{"formula": "Ta3W5(110) surface", "sg": "P4/mmm", "case": "6.8 Å thick layer", "xc": "HSE06", "calculated E_gap [eV]": 0.00}
{"formula": "CdZn5Se4TeS", "sg": "P3", "xc": "MGGAC", "calculated E_gap [eV]": 2.72}
{"formula": "Sr2ZnPAs(110) surface", "sg": "Cmc21", "case": "16.3 Å thick layer", "xc": "HISS", "calculated E_gap [eV]": 1.47}
{"formula": "V4GaGeC2", "sg": "P-6m2", "case": "(11-20) surface, 7.3 Å film", "xc": "HSE06", "calculated E_gap [eV]": 0.00}